Calculated properties

compound	case	theory	remark	result
unsupported (100) nanosheet comprising 6 cationic layers of orthorhombic Pca21-Hf0.5Zr0.5O2	polarization along c, alternating Hf and Zr planes, 2 O replaced by NH per 26 Å² cell on each surface	HSE06 on r2SCAN+rVV10 geometries	not checked against measurements; sensitive to the arrangement of H; the k-mesh can miss a band edge	electron affinity of the P+ face measured from the bulk EC 0.84 eV; electron affinity χ of the negatively poled surface, referenced to the bulk conduction band minimum 1.02 eV
a free-standing (100) film of 6 cation layers cut from antipolar orthorhombic (Pbca) ZrO2	indexed on a 10.1 × 5.3 × 5.1 Å cell, 2×1 cell, bare	one-shot HSE06 on r2SCAN+rVV10 orbitals and geometries	not checked against measurements; the k-mesh can miss a band edge	χ (bulk CBM, two-surface average) 3.40 eV
isolated slab with 8 metal-atom layers built from bulk P21/c HfO2 in the (-111) orientation	no adsorbates	one-shot HSE06 on r2SCAN+rVV10 orbitals and geometries	not checked against measurements; the k-mesh can miss a band edge	χ (bulk CBM, two-surface average) 2.27 eV
freestanding anatase-phase (I41/amd) TiO2 nanosheet with (001) faces and 6 cation layers	no adsorbates	r2SCAN+rVV10	not checked against measurements; the k-mesh can miss a band edge	χ (bulk CBM, two-surface average) 4.68 eV
unsupported (11-20) slab of corundum-type α-Ga2O3 (space group R-3c) containing 2 cation layers	Miller indices referred to a 5.0 × 5.0 × 13.4 Å cell, clean surface	r2SCAN+rVV10	not checked against measurements; it may have no barrier to the lower form; only metastable; the k-mesh can miss a band edge	χ (bulk CBM, two-surface average) 4.84 eV